Task: estimate the r2SCAN result for half-Heusler YNiBi [F-43m].
Answer: thermal-expansion term (dE_g/dT)_TE at 300 K -0.01 meV/K, lattice expansion contribution to the zero-point renormalization of the band gap -1 meV and thermal expansion contribution to the band gap renormalization at 300 K (including zero-point expansion) -4 meV

Task: estimate the r2SCAN result for InGaO3 [R-3].
Answer: electron-phonon contribution to the band gap temperature coefficient at 300 K (fixed lattice) -0.52 meV/K, electron-phonon zero-point renormalization of the band gap (fixed lattice) -375 meV and phonon-induced band gap shift at 300 K (fixed lattice, including zero-point motion) -455 meV